Computed values

[DD-r2SCAN] rutile SnO2, F_O–V_Sn, most favourable atomic arrangement for each defect charge (remark: not checked against measurements): relaxation volume (charge state -2, electron reservoir at the VBM) = 7.2 Å³, relaxation volume (charge state -2, electron reservoir at the CBM) = -10.0 Å³
[PBEsol (partly with r2SCAN force constants) + T-matrix and Boltzmann transport] B3 AlP, Ge_Al center, q = +1, defect density 1×10²⁰ cm⁻³, without phonon-carrier scattering (remark: the same calculation in r2SCAN missed its lab check on dopants that give free carriers; the defect's scattering is probably a little low): ⟨τph-def⁻¹⟩ at 1 THz (IFC perturbation only) = 0.012 ns⁻¹, ⟨τph-def⁻¹⟩ at 1.5 THz (IFC perturbation only) = 0.077 ns⁻¹, ⟨τph-def⁻¹⟩ at 2 THz (IFC perturbation only) = 0.29 ns⁻¹, ⟨τph-def⁻¹⟩ at 3 THz (IFC perturbation only) = 4.5 ns⁻¹, ⟨τph-def⁻¹⟩ at 4 THz (IFC perturbation only) = 19 ns⁻¹, ⟨τph-def⁻¹⟩ at 6 THz (IFC perturbation only) = 27 ns⁻¹
[HSE06-D3(BJ)//r2SCAN+rVV10] otherwise H-covered GaN(0001), with one Sc atom in the nearest like top site that isn't bonded to the site, reaction CH3* + H* → CH4(g) (recombinative desorption) at two neighbouring top atoms (Ga-CH3 and Ga-H), H on three top atoms in four, 1.05 nm² cell (remark: not checked against measurements; the surface rearranged as it relaxed): reaction energy to the separated products = 3.22 eV, ΔE_rxn (adsorbed products, before desorption) = 3.00 eV, desorption energy of the volatile product = 0.21 eV
[hybrid DFT (HSE06)] β-Ga2O3 [No. 12], F_O–V_Ga, charge +1, spin 3/2, on the Ga site with 4 O at a mean 1.84 Å and the O site with 3 Ga at a mean 1.91 Å, about Cs symmetry, nucleus: Ga with 6 O at 1.93 to 2.07 Å, 1.99 Å from the atom with the most spin, mean of 2 alike (remark: the ground state is unsure; the isotropic part lacks core polarization): A_iso(⁶⁹Ga) = -23.5 MHz, ⁶⁹Ga anisotropic hyperfine parameter b (A∥ = a + 2b) = -0.24 MHz
[DFT-PBEsol] calcium and tantalum co-doped zinc blende AlN, 4.17 at.% Ca and 2.08 at.% Ta on the cation sublattice, zero pressure, one Al45Ca2TaN48 SQS (remark: not checked against measurements): lattice constant a = 4.421 Å
[hybrid DFT (HSE06)] Zn2Ca [No. 194], r2SCAN-relaxed structure: vF (Fermi-surface average) = 7.58 ×10⁵ m/s
[PBEsol ΔSCF on r2SCAN+rVV10 geometries] adsorbate-free Ge(100) with buckled Ge-Ge dimers in a p(2×2) arrangement, O atom (in C5MoO5; bonded to C; one of 5 alike) of reacted Mo(CO)6 (split into C5MoO5 (on Ge) and CO (on Ge)), coverage 0.78 × 10¹⁴ cm⁻² (remark: not checked against measurements; other products may be lower; less sure, as electrons probably drifted into a level that the hole pulls down): core-level O 1s binding-energy shift (relative to O bonded to C in gaseous hexacarbonylmolybdenum) = -2.03 eV
[DFT-PBEsol] isolated Cu adatom on Cu(100) with in-surface Ag at a concentration of 1/4 ML (remark: not checked against measurements; the added element's arrangement is assumed): minimum activation energy for surface diffusion by hopping = 0.663 eV, Ea (exchange mechanism, adatom with surface atom) = 0.595 eV
[transition-state theory on ωB97M-V//r2SCAN+rVV10] amorphous HfO2 with 6.7 OH per nm², reaction Ru(EtCp)2 → Ru(EtCp)* + EtCp* (Ru(EtCp)2 = bis(ethylcyclopentadienyl)ruthenium), 1.19 nm² cell, gas at 10 Pa (remark: r2SCAN+rVV10 missed its lab check on sticking probabilities; crowded by its periodic images; one patch of a glass that a learned potential made; the saddle may be that of another motion; with estimated vibrations): log10[k(250 °C)/s⁻¹] for the adsorbed precursor state reacting = -18.7
[ωB97X-D3(BJ)] gaseous TeH(OSiMe3), name: hydrido(trimethylsiloxo)tellurium: stockholder (Hirshfeld) charge on Te = 0.20 e, Hirshfeld charge of the lone H atom attached to the central Te atom = 0.00 e, Hirshfeld charge on the trimethylsiloxo ligand = -0.19 e
[r2SCAN-D4//ωB97X-D3(BJ)] gas-phase dissociative ionization e⁻ + ZnH(OiPr) → Zn(OiPr) + H⁺ + 2 e⁻ (remark: not checked against measurements): 0 K thermochemical threshold energy = 16.96 eV
[RPBE//r2SCAN+rVV10] 4H-SiC(0001), with one OH on each top Si atom, reaction O-H* + MoO2Cl2 → O-MoO2Cl* + HCl (first ligand exchange), periodic surface cell, 0.98 nm² (remark: not checked against measurements; on the hexagonally stacked one of this polytype's two terraces): ΔE_ads before reaction (negative if bound) = 0.28 eV, energy change on going from the separated reactants to the separated products = 0.72 eV, best-site reaction energy including product desorption, from separated reactants to separated products (best of the sites found) = 0.57 eV, ΔE_rxn from the separated reactants to the adsorbed products, prior to desorption = 0.74 eV, desorption energy of the volatile product = -0.02 eV
[HSE06-D3(BJ)//r2SCAN+rVV10 with a ωB97M-V cluster correction] Si(111), with one H on each top Si atom, etch step (*Si)GeHCl2 → *SiH + GeCl2(g) (GeCl2 leaving), 1.15 nm² cell (remark: not checked against measurements): reaction energy (to the adsorbed products, before desorption) = 0.50 eV
[PBEsol ΔSCF on r2SCAN+rVV10 geometries] gaseous gallium triiodide (GaI3), Ga atom (bonded to 3 I), isolated molecule (remark: its lab check passed, but lacked some of these elements; its calibration, in a metal, may not carry over): Ga 2p3/2 photoelectron peak position on a vacuum-referenced binding-energy scale calibrated with one experimental line = 1124.96 eV
[PBE0-D3(BJ)//ωB97X-D3(BJ)] gaseous TiF(NH3), name: amminefluorotitanium (remark: not checked against measurements; a ground state's spin is unsure): ionisation energy (vertical) = 5.99 eV, ionization energy (adiabatic) = 5.84 eV, vertical electron affinity (VEA) = 0.47 eV, adiabatic electron affinity = 0.51 eV
[ωB97M(2)//PBE0-D3(BJ)] gas-phase reaction ZnEt2(NH3) → ZnEt2 + NH3 (remark: not checked against measurements): BDE at 298 K = 30.8 kJ/mol
[r2SCAN with half a core hole] amorphous mixed oxide of indium, gallium and zinc in the atomic proportions 1:2:1, O atom (neighbours Ga at 1.81 Å (which has 4 O), Ga at 1.82 Å (4 O), Zn at 1.98 Å (4 O)), non-defective cell, melt-quench realization 4, spectrum broadened by 1 eV, photon energies calibrated using the experimental ZnO peak (remark: such values missed their lab check; a learned potential made the glass): O K-edge absorption onset at a cross section of 0.25 Mb = 532.96 eV, center of gravity of the O K-edge absorption from 528 to 548 eV = 539.43 eV, X-ray absorption peak energy Ep (O K edge, 1st of 2 peaks) = 537.7 eV, O K-edge photoabsorption peak location (no. 2 of 2) = 541.2 eV
[r2SCAN-D4//ωB97X-D3(BJ)] gas-phase dissociation Ru(CO)(CNMe) → Ru(CO) + CNMe, CNMe: methyl isocyanide (remark: not checked against measurements; a ground state's spin is unsure): BDE at 0 K = 2.06 eV
[DFT (r2SCAN)] H interstitial in low-density amorphous InGaZnO4 (5.24 g/cm³), q = +1, O–H group with O–Ga = 1.86, 1.93 Å and H···O = 1.76 Å to the next O (remark: a learned potential made the glass; this method's wavenumbers just missed their lab check): harmonic O-H stretching frequency = 3109 cm⁻¹, d(O–H) = 0.997 Å, net charge on H by Bader partitioning = 0.64 e
[r2SCAN molecular dynamics] MgO [No. 225], Mg PKA, PKA bonded to 6 O, 184-atom supercell, T = 0 K, recoil about 3° off [111] and 52° from the direction to a bonded neighbor, impact parameter 0.2 Å with the O atom 3.6 Å ahead, single trajectory at a PKA energy of 67.5 eV: time at which the potential energy reaches its maximum = 49.2 fs, displacement of the primary knock-on atom from its lattice site at maximum potential energy = 3.12 Å, minimum Mg–Mg distance reached in the cell = 1.72 Å, Mg–O distance of closest approach in the simulation cell = 1.09 Å, minimum O–O distance reached in the cell = 1.19 Å
[r2SCAN with spin–orbit coupling + Boltzmann transport with a constant mean free path] BaSb2 [No. 11], at the r2SCAN equilibrium geometry, lattice constants ordered b < a < c (remark: the same calculation in r2SCAN missed its lab check; without dispersion, so weakly bound layers or chains may lie too far apart; its Fermi surface is small, so slight doping could change this greatly): low-field ordinary Hall constant at 295 K, averaged over field directions (positive if hole-like) = -209 ×10⁻¹⁰ m³/C
[DFT-PBEsol] InP(100)-(2×2), ending in P dimers with one H each, band of the bend of PH bonded to two In and P (the higher in wavenumber of 2 such; 4 modes per cell), 1.4 nm² cell: harmonic freq. (intensity-weighted avg.) = 714 cm⁻¹
[hybrid DFT (HSE06)] alpha-quartz SiO2 [P3221], Cu on Si's site, charge -2, spin 1/2, about C2 symmetry, nucleus: O with 1 Si at 1.55 Å and 1 Cu at 1.87 Å, 1.87 Å from the atom with the most spin, mean of 2 alike: smallest-magnitude principal value of the ¹⁷O hyperfine tensor = -12.7 MHz, ¹⁷O A-tensor eigenvalue of intermediate magnitude = -13.7 MHz, largest-magnitude principal value of the ¹⁷O hyperfine tensor = -38.1 MHz, core contribution to the ¹⁷O Fermi contact term = 5.96 MHz
[PBEsol ΔSCF on r2SCAN+rVV10 geometries] bare, unpassivated NiSi(010) (space group No. 62, Pnma setting, b shortest), surface Si atom (bonded to 4 Ni, and to Si of the adsorbate; 0.1 Å above the adsorbate-free surface's top heavy atom) beside reacted SiH(NMe2)3 (split into C6H18N3Si (on Si) and H (on Ni)), coverage 0.89 × 10¹⁴ cm⁻² (remark: its lab check passed, but had no case like this; the thin slab distorts; the surface is metastable, as it has a lower form; other products may be lower): silicon 2p3/2 electron binding energy below the Fermi level after calibration against a single experimental peak = 99.42 eV, Si 2p3/2 core-level shift with respect to the substrate line = -0.34 eV
[DFT-PBEsol] TiO2 crystallized in the anatase phase, I41/amd phase, (001) film, biaxial strain of -0.5% (remark: not checked against measurements): ω_min of the optical phonons at Γ (24-atom cell, nonanalytic term excluded) = 69 cm⁻¹, max. optical phonon freq. at Γ (24-atom cell, no NAC) = 816 cm⁻¹
[PW6B95-D3(BJ)//ωB97X-D3(BJ)] prereaction complex for MoOF4(g) + SiH(OSiH3)3(g) → MoH(O)F3(g) + SiF(OSiH3)3(g), singlet; second reactant: a molecular model of a hydride; surface modeled: silica (remark: not checked against measurements): enthalpy at 298 K with respect to the infinitely separated reactants = -59.8 kJ/mol
[DFT (LDA)] rutile-phase TiO2, (111) film of C2/m symmetry, in-plane lattice interpolated 25% of the way from unstrained to RuO2, rutile prototype axes a ≤ b (remark: the same calculation in PBEsol on the r2SCAN+rVV10 structure missed its lab check): ion-clamped dielectric constant in the a direction = 7.48, ion-clamped dielectric constant along b = 7.48, high-frequency dielectric constant along c = 8.85
[r2SCAN+rVV10] bare m-ZrO2(-111) surface, reaction Zr(acac)3* + Hacac(g) → Zr(acac)4* + H* (on O) at a top Zr atom (originally bonded to 6 O), 1.33 nm^2 surface supercell (remark: not checked against measurements; a state may be metastable; crowded by its periodic images): energy change on ligand uptake = -1.10 eV
[LAK on r2SCAN geometries] amorphous mixed oxide of indium, gallium and zinc in the atomic proportions 1:3:2, In atom (bonded to 6 O; 3.89 Å from the defect) at an O vacancy (charge 0; the missing O was bonded to 1 Ga and 3 Zn; nearest metals Zn at 1.4 Å, Ga at 1.6 Å, Zn at 2.0 Å, Zn at 2.0 Å and Ga at 3.1 Å) (remark: such values missed their lab check, which had only other elements; a learned potential made the glass; the sign means little, as η is near 1): ¹¹⁵In NMR quadrupolar coupling parameter C_Q = 249 MHz
[PBE0-D3(BJ)] gas-phase reaction ZnMe(vinyl) → ZnHMe + C2H2 (remark: not checked against measurements): ΔH_298K for the reaction = 180.0 kJ/mol, reaction entropy change at 298 K, 1 bar = 119 J/(mol K)
[LC-ωPBE-D3(BJ)/SMD//B3LYP-D4] aqueous cleavage of the B-O bond of [B(OH)3-OSiH3]⁻ (a cluster model of borosilicate glass) by HF with H3O⁺, 3 further explicit waters, etchant at 1 mol/L, its parts already together, dissociative path (remark: this method missed its lab check; the change with temperature is unreliable): base-10 logarithm of the per-bond Eyring rate in s⁻¹ at 80 °C and a pre-associated etchant concentration of 1 mol L⁻¹ = 7.5
[r2SCAN+rVV10] one Pt atom on free-standing monolayer 1H-MoS2 with O substituting both S atoms of one column, transition state for permeation through the layer: normal distance to the central plane of the 2D layer = 0.13 Å, electrons lost by Pt according to Bader charge analysis = -0.10 e, Pt magnetic moment (Hirshfeld) = 0.10 μ_B, total spin moment of the cell = 0 μ_B, d_min(Pt–S) = 2.25 Å, d_min(Pt–Mo) = 2.42 Å